Computed values

r2SCAN+rVV10 run on Br2FGeRb (P21/m, monoclinic) finished: Ge quadrupolar coupling constant CQ (absolute value) = 69.3 MHz, highest nuclear quadrupole resonance frequency of germanium = 11.5 MHz, electric field gradient Vzz at Br = 23.9 ×10²¹ V/m², asymmetry parameter η of the Br EFG tensor = 0.21, Br quadrupolar coupling constant CQ (absolute value) = 178 MHz, highest nuclear quadrupole resonance frequency of bromine = 89.7 MHz
DFT (r2SCAN) run on NiPdSc2 (P4/mmm, tetragonal) finished: Ni quadrupolar coupling constant CQ (absolute value) = 2.81 MHz, highest nuclear quadrupole resonance frequency of nickel = 1.40 MHz, electric field gradient Vzz at Pd = -1.51 ×10²¹ V/m², asymmetry parameter η of the Pd EFG tensor = 0.00, Pd quadrupolar coupling constant CQ (absolute value) = 24.1 MHz, highest nuclear quadrupole resonance frequency of palladium = 7.23 MHz
DFT (r2SCAN) run on Sr2IrGa3 (P63/mmc) finished: Ga quadrupolar coupling constant CQ (absolute value) = 40.1 MHz, highest nuclear quadrupole resonance frequency of gallium = 20.3 MHz
r2SCAN+U run on GeMnO4 (I41md, tetragonal) finished: Ge quadrupolar coupling constant CQ (absolute value) = 13.8 MHz, highest nuclear quadrupole resonance frequency of germanium = 2.25 MHz